Simulation summary

With r2SCAN50, we obtain for Ga₅Al₃PSb₇ in Pmm2 a calculated smallest direct gap of 2.979 eV.